r²SCAN gives hexagonal AgAlO2 (P6_3/mmc, No. 194) (+2% biaxial strain parallel to (0001)) a strain normal to the (0001) plane of -0.536 %.

r²SCAN+rVV10 predicts that trigonal HfTiSe2Te2 (P3m1, No. 156) (+2% biaxial strain parallel to (0001)) has a strain normal to the (0001) plane of -1.288 %.